{"formula": "clean Cu(111)", "case": "reaction [C4H9S]* + MoCl5 → Cl* + [C4H9S]MoCl4 at a full inhibitor layer of butanethiol (bound by BuSH → C4H9S* + ½ H2; 6.1 per nm²), less one molecule per cell,, A = 1.48 nm², P = 10 Pa", "xc": "transition-state theory on optB88-vdW//r2SCAN+rVV10", "remark": "not checked against measurements; each molecule is taken to wait as the bound ion; from a constrained structure, not a true saddle; the top may be a constrained point on the way into the layer; with estimated vibrations", "log10 of the reaction probability per surface collision at 400 °C": 0.0}
{"formula": "hydroxylated (-111) surface of monoclinic ZrO2, with 4.5 bridging OH groups per nm²", "case": "reaction O-H* + Mo(NtBu)2(NMe2)2 → O-Mo(NtBu)2(NMe2)* + HNMe2 (Mo(NtBu)2(NMe2)2 = bis(tert-butylimido)bis(dimethylamido)molybdenum), 1.33 nm² surface unit cell", "xc": "r2SCAN+rVV10", "length of the new Mo-O bond in the product [angstrom]": 2.02}